Simulation summary

monoclinic HfO2 (P21/c), C on O's site, on the O site with 3 Hf neighbours at a mean 2.08 Å, net spin 1 μB at charge +1 and 0 μB at charge 0, in a metastable form at charge 0 by DFT-HSE06 (remark: it has rearranged away from the named sites; one charge is never the lowest (negative U); such values missed their lab check) => ΔE$_{rel}$ at q = +1, initial geometry q = 0 1.46 eV, mean number of phonons emitted (Huang–Rhys factor) on relaxing in charge state +1 from the charge 0 geometry 65, effective harmonic phonon energy of the q = +1 potential energy curve in the +1/0 configuration coordinate diagram 19 meV, ΔE$_{rel}$ at q = 0, initial geometry q = +1 1.36 eV, mean number of phonons emitted (Huang–Rhys factor) on relaxing in charge state 0 from the charge +1 geometry 43, effective harmonic phonon energy of the q = 0 potential energy curve in the +1/0 configuration coordinate diagram 27 meV